Computed values

## Sn(0001) slab (P6_3/mmc), 23.0 Å film, hydrogen-capped
PBE results
remark: doubtful
DOS near EF (about ±0.2 eV): 0.030 states/eV per atom

## epsilon-Ti2N(100) slab, 5.0 Å film
PBEsol results
DOS near EF (about ±0.2 eV): 1.508 states/eV per atom

## titanium vanadium oxide (TiVO4) (Cmmm), (100) face, 9.7 Å film
PBEsol results
DOS near EF (about ±0.2 eV): 0.347 states/eV per atom
spin polarisation of the electronic states near the Fermi level: 91.79 %
maximum atom-resolved spin moment: 0.975 μ_B

## TaW2N3 (P-62m)
PBE results
remark: doubtful
DOS near EF (about ±0.2 eV): 0.460 states/eV per atom